Computed values

gas-phase reaction InMe2(NiPr2) → InMe2 + NiPr2
functional: r2SCAN-D4//PBE0-D3(BJ)
remark: not checked against measurements
reaction enthalpy for bond cleavage at 298 K: 232.0 kJ/mol

a-InGaZnO4 (cooling rate 270 K/ps), O atom (bonded to 2 In and 2 Zn; 3.98 Å from the defect) at interstitial H (charge +1; as a hydroxyl; nearest metals Ga at 2.4 Å, Zn at 2.5 Å, Zn at 2.6 Å, In at 2.9 Å and Zn at 2.9 Å)
functional: r²SCAN
remark: such values missed their lab check; a learned potential made the glass; includes a lasting rearrangement of the glass
electric quadrupole coupling constant C_Q of the O-17 nucleus: 2.23 MHz
quadrupolar asymmetry: 0.89

CH2CCHC/Ru(0001)
functional: RPBE//rev-vdW-DF2
remark: the same calculation in rev-vdW-DF2 missed its lab check
formation energy relative to CH4(g) and H2(g): 4.84 eV

normal-density amorphous SiO2 generated by bond switching, one CO2 molecule, at one cell's bottleneck, in a ring of 7 Si and 7 O atoms, centred 2.5 Å from the nearest atom of the undisturbed glass, closest contact O to O 2.49 Å
functional: transition-state theory on r2SCAN+rVV10
remark: not checked against measurements; the glass is a bond-switching model; uncertain by an order of magnitude or more; a real film may be far more permeable
log_10 of the 200 °C dilute-gas permeability through that cell, expressed in mol s⁻¹ m⁻¹ Pa⁻¹: -21.5
log_10 of the 400 °C dilute-gas permeability through that cell, expressed in mol s⁻¹ m⁻¹ Pa⁻¹: -19.8
log_10 of the 900 °C dilute-gas permeability through that cell, expressed in mol s⁻¹ m⁻¹ Pa⁻¹: -17.9

an adlayer of EtCp on Ni/Si-terminated NiSi(111), 1.16 nm² cell
functional: rev-vdW-DF2
remark: not checked against measurements
adlayer formation energy per adsorbate at 0.9/nm², with gaseous CH4 and H2 as reference states: 5.17 eV
adlayer formation energy per adsorbate at 1.7/nm², with gaseous CH4 and H2 as reference states: 5.24 eV
adlayer formation energy per adsorbate at 2.6/nm², with gaseous CH4 and H2 as reference states: 5.26 eV
adlayer formation energy per adsorbate at 3.5/nm², with gaseous CH4 and H2 as reference states: 5.91 eV
adlayer formation energy per adsorbate at 4.3/nm², with gaseous CH4 and H2 as reference states: 6.45 eV

amorphous WO3 with 4.1 OH per nm² (a model of tungsten's native oxide), reaction O-H* + MoOCl4 → O-MoCl4(OH)*, 1.46 nm² cell
functional: optB88-vdW//r2SCAN+rVV10
remark: r2SCAN+rVV10 missed its lab check on barriers; one patch of a glass that a learned potential made; other bonds change too; the saddle may be that of another motion
activation energy Ea referenced to the adsorbed state: 0.93 eV
energy of the transition state with respect to the separated reactants: -0.09 eV

silicon substituted for zirconium in a stack of orthorhombic Hf0.5Zr0.5O2 sandwiched between TiN(111) electrodes with 5.6 extra oxygen atoms per square nanometer, 3.2 Å from the electrode's outer plane at interface 2, in the orthorhombic Hf0.5Zr0.5O2, at a site bonded to 6 O, 6.3×10¹³ per cm²
functional: r²SCAN
remark: one site in one model; not checked against measurements
ΔEf at EF = EF(electrode), w.r.t. Si and hcp-Zr: 2.52 eV

HfZrO4 in Cmmm, Fe on Hf's site
functional: r2SCAN with HSE06 band edges
remark: less sure for a partly filled d or f shell; the host's gap may be too narrow; this method missed its lab check
transition level ε(−2/−1) measured from the VBM: 3.37 eV
transition level ε(−2/−1) measured down from the CBM: 1.93 eV